Calculated properties

crystal & space group & system & functional & remark & vacuum work function [eV] \\
\hline
Ga$_{2}$Mg$_{4}$Sr & Cmmm & (100) surface, 4.5 Å slab & r2SCAN & - & 3.10 \\
W$_{4}$V$_{5}$Nb & P4/mmm & (110) surface, 4.3 Å slab & PBEsol & - & 4.72 \\
PtRhScY & P4mm & (110) surface, 11.7 Å slab & r²SCAN+SOC & - & 3.62 \\
SnCa$_{4}$P & P4/mmm & (101) surface, 8.2 Å slab & r2SCAN & - & 1.91 \\
Pd8AuSn2 & C2/m & (110) surface, 7.8 Å film & LDA & - & 4.81 \\
SnInAu$_{4}$Sb$_{2}$ & I4/mmm & (100) surface, 11.3 Å slab & MS-B86bl & - & 4.41 \\
CrZrCN & R3m & (11-20) surface, 7.9 Å film & HSE12s & not the ground state; doubtful: this k-mesh is coarse for a metal & 3.09 \\
Zr$_{2}$HfS$_{3}$Se$_{3}$ & - & As substituting for S (As$_{S}$) in a sheet, 1 in every 12 substituted & HSE06 & doubtful & 6.15 \\
Y$_{3}$C$_{2}$ & - & (11-20)-oriented film, ca. 7 Å thick, outermost yttrium exchanged for lutetium & SG4 & - & 2.61 \\
Y$_6$MnAs$_2$(10-10) & No. 189 & 20.2 Å thick film & HSE06 & doubtful & 2.98 \\
Pt$_{2}$FeV & Pmmn & (100) surface, 8.6 Å slab & r2SCAN & doubtful & 4.88 \\
anti-post-perovskite V$_{3}$PN & - & (110) surface, 8.8 Å slab & PBEsol & - & 3.97 \\